DFT results

We ran r2SCAN meta-GGA on bromellite (beryllia) (+3.6% shear deformation between [0001] and [1-100]) and found that its energy relative to the unstrained structure is 4.083 meV/atom and its shear stress τ is 5.270 GPa. We ran r2SCAN meta-GGA on Pb<sub>4</sub>SSe<sub>2</sub>Te (P4/mmm) (+1% isotropic strain within the (001) plane) and found that its energy relative to the unstrained structure is 2.448 meV/atom and its avg. in-plane stress (+ = tension) is 1.260 GPa. When CuAu-type copper indium sulfide (-1.5% isotropic strain within the (110) plane) is calculated with SevenNet-l3i5+D3(BJ) (machine-learned potential), the energy relative to the unstrained structure is 1.716 meV/atom and the avg. in-plane stress (+ = tension) is -0.895 GPa. We ran PBEsol+D3(BJ) on delafossite AgInO2 (R-3m) (+1.6% biaxial strain in the (11-20) plane) and found that its energy relative to the unstrained structure is 6.110 meV/atom and its avg. in-plane stress (+ = tension) is 4.066 GPa. When manganese gallium selenide (I-4) (-3.6% isotropic strain within the (001) plane) is calculated with PET-OMat-S (machine-learned potential), the energy relative to the unstrained structure is 9.378 meV/atom and the avg. in-plane stress (+ = tension) is -1.685 GPa. We ran GGA-PBEsol on KNaCu<sub>2</sub>Se<sub>2</sub> (P-3m1) ((0001) biaxial strain, ε<sub>∥</sub> = -3%, ε<sub>⊥</sub> = 0) and found that its energy relative to the unstrained structure is 22.98 meV/atom and its avg. in-plane stress (+ = tension) is -6.192 GPa. We ran GAM on GaAl<sub>3</sub>P<sub>2</sub>Sb<sub>2</sub> (R3m) (+1.2% shear deformation between [11-20] and [1-100]) and found that its energy relative to the unstrained structure is 0.342 meV/atom and its shear stress τ is 0.404 GPa. We ran DFT-LDA on Sc<sub>3</sub>Pd<sub>2</sub>Ni (P4/mmm) (under uniaxial strain of -2% in the [110] direction) (remark: doubtful) and found that its energy relative to the unstrained structure is 2.492 meV/atom. When Mg<sub>2</sub>ZnN<sub>2</sub> (I4/mmm) ((100) biaxial strain, ε<sub>∥</sub> = -3.6%, ε<sub>⊥</sub> = 0) is calculated with GGA-PBEsol, the energy relative to the unstrained structure is 38.30 meV/atom and the avg. in-plane stress (+ = tension) is -14.88 GPa. We ran r²SCAN+D3(BJ) on beta-gallium(II) sulfide (P6<sub>3</sub>/mmc) (under uniaxial strain of +2% in the [11-20] direction) and found that its energy relative to the unstrained structure is 2.904 meV/atom and its σ (uniaxial, tension positive) is 2.128 GPa. When CsRbNaAlH<sub>6</sub> (F-43m) (-0.5% isotropic strain within the (001) plane) is calculated with DFT-LDA, the energy relative to the unstrained structure is 0.137 meV/atom and the avg. in-plane stress (+ = tension) is -0.328 GPa. We ran DFT-LDA on Ca<sub>2</sub>MgPAs (Cmc2<sub>1</sub>) (+1.6% isotropic strain within the (010) plane) and found that its energy relative to the unstrained structure is 3.712 meV/atom and its avg. in-plane stress (+ = tension) is 1.618 GPa. When tetragonal potassium azide (under uniaxial strain of -2% in the [100] direction) is calculated with DFT-LDA, the energy relative to the unstrained structure is 0.958 meV/atom and the σ (uniaxial, tension positive) is -1.031 GPa. We ran rVV10 on In<sub>2</sub>Ga<sub>2</sub>S<sub>3</sub>Se (R3m) (+2% isotropic strain within the (0001) plane) and found that its energy relative to the unstrained structure is 5.591 meV/atom and its avg. in-plane stress (+ = tension) is 1.675 GPa. We ran r2SCAN meta-GGA on rock-salt SnSe (Fm-3m) (+1.2% uniaxial strain along [110]) and found that its energy relative to the unstrained structure is 0.717 meV/atom and its σ (uniaxial, tension positive) is 0.730 GPa. When stannite CZGSe (+1% isotropic strain within the (001) plane) is calculated with MACE-MPA-0 (machine-learned potential), the energy relative to the unstrained structure is 0.904 meV/atom and the avg. in-plane stress (+ = tension) is 0.639 GPa. When KClF<sub>6</sub> (R-3) (under uniaxial strain of +2.25% in the [11-20] direction) is calculated with GGA-PBEsol, the energy relative to the unstrained structure is 0.281 meV/atom and the σ (uniaxial, tension positive) is 0.283 GPa. When GaScIn<sub>2</sub>N<sub>4</sub> (Cm) (+1% isotropic strain within the (100) plane) is calculated with MACE-MPA-0 (machine-learned potential), the energy relative to the unstrained structure is 2.635 meV/atom and the avg. in-plane stress (+ = tension) is 3.505 GPa. We ran PET-OMat-S (machine-learned potential) on In<sub>2</sub>CoNiSb<sub>2</sub> (R3m) (+1% isotropic strain within the (10-10) plane) and found that its energy relative to the unstrained structure is 1.657 meV/atom and its avg. in-plane stress (+ = tension) is 1.311 GPa. When ZnBiI (Cmcm) (+1.6% axial strain along [001] at fixed cross-section) is calculated with rVV10, the energy relative to the unstrained structure is 1.347 meV/atom and the σ (uniaxial, tension positive) is 0.720 GPa. When Cd<sub>2</sub>Zn<sub>2</sub>S<sub>3</sub>Se (Cmm2) (under uniaxial strain of +1.2% in the [010] direction) is calculated with Stillinger-Weber (force field), the energy relative to the unstrained structure is 1.077 meV/atom and the σ (uniaxial, tension positive) is 1.252 GPa. We ran optPBE-vdW on Cs<sub>2</sub>PdH<sub>4</sub> (P4<sub>2</sub>/mnm) (under uniaxial strain of +2.4% in the [001] direction) and found that its energy relative to the unstrained structure is 0.437 meV/atom and its σ (uniaxial, tension positive) is 0.301 GPa. We ran rSCAN on zincblende aluminium phosphide (F-43m) (+2% axial strain along [110] at fixed cross-section) and found that its energy relative to the unstrained structure is 4.064 meV/atom and its σ (uniaxial, tension positive) is 3.259 GPa. When AgBiOSe (P4/nmm) (+3% isotropic strain within the (110) plane) is calculated with DFT-LDA, the energy relative to the unstrained structure is 15.04 meV/atom and the avg. in-plane stress (+ = tension) is 4.165 GPa.